First-principles data

r2SCAN gives Be4TeO7 (F-43m) a net magnetization of 0.00 μ_B/atom. r2SCAN predicts that Ti2InC (P63/mmc) has a density of 6.16 g cm⁻³, a decomposition energy ΔE_d (compound minus competing phases) of -42 meV per atom, a cohesive energy (E_coh) of 5.64 eV per atom and a total density of states (TDOS) at E_F of 0.28 per eV per atom. In experiments on Ti2InC (P63/mmc), the density is 6.2 g/cm³ (theoretical density from lattice parameters). r2SCAN gives Ac4GeSe3 (I4/mmm) a net magnetization of 0.00 μ_B/atom. r2SCAN gives Tb2Fe3Al (R-3m) a width of the photon-energy interval showing hyperbolic behaviour of 0.00 eV, a chroma C* of 1, a CIELAB lightness of 80, a CIELAB a* of -1, a CIELAB b* of 0.0 and a smallest principal plasma frequency ħω_p of 1.77 eV.